DFT results

| Crystal | Case | Functional | Remark | Result |
|---|---|---|---|---|
| Ru(0001), with a quarter layer of O in hcp hollows (2×2) | Si atom (in Cl3Si; bonded to 3 Cl, and to O of the surface) of the adsorbed product of the step Si2Cl6 → SiCl3* + SiCl3* (SiCl3 = trichlorosilyl), coverage 0.99 per nm² | r2SCAN ΔSCF on r2SCAN+rVV10 geometries | not checked against measurements; the product may have lower forms | vacuum-referenced Si 2p3/2 binding-energy shift (work function of the adsorbate-free surface added) vs. gas-phase Si2Cl6 (Si bonded to 3 Cl and Si) -1.53 eV; Si 2p3/2 BE shift due to initial-state effects (reference: Si attached to 3 Cl and one other Si in an isolated Si2Cl6 molecule, after addition of the work function of the surface without adsorbate) 0.33 eV; final-state contribution ΔE_final to the Si 2p3/2 BE shift from Si bonded to 3 Cl and Si in gaseous Si2Cl6 (vacuum-referenced by adding the adsorbate-free surface's work function) -1.86 eV |
| β-Si3N4(0001) with 6.0 NH2 and 6.0 NH per nm² | Si atom (in a molecule with no bond to the surface; bonded to 4 O) of intact adsorbed Si(OEt)4, coverage 0.67 per nm² | r2SCAN ΔSCF on r2SCAN+rVV10 geometries | not checked against measurements | core-level Si 2p3/2 binding-energy shift (relative to Si bonded to 4 O in gaseous Si(OEt)4) -0.60 eV; initial-state part of the Si 2p3/2 shift (relative to Si bonded to 4 O in gaseous Si(OEt)4) 0.17 eV; final-state (screening) part of the Si 2p3/2 shift (relative to Si bonded to 4 O in gaseous Si(OEt)4) -0.77 eV |